DFT results

Sc4AsTe3 (space group Cmmm, No. 65)
functional: r2SCAN
dip position in the reflection spectrum: 460 nm
R_min at the reflectivity dip: 26 %